First-principles data

With RPBE, we obtain for C interstitial at the coincidence-site interface between NiSi₂(111) (Si-terminated) and TiN(111) (N-terminated) (areal solute density 1/0.88 nm⁻², commensurate 7:12 surface cells, θ = 10.9°, ε(TiN) = -2.8%, -2.8%) (remark: not checked against measurements; an idealized interface, with no sites tried inside the TiN) a segregation energy of the most favorable segregation site, with respect to an interstitial site in bulk NiSi₂ (negative for binding) of -2.14 eV.